Calculated properties

DFT-r2SCAN gives RaGeTeO₆ (P-6c2, hexagonal) a calculated min. direct gap (incl. SOC) of 3.90 eV.
r²SCAN+rVV10 gives C6H18ClN3O7S (P31c) a calculated bandgap energy of 5.62 eV.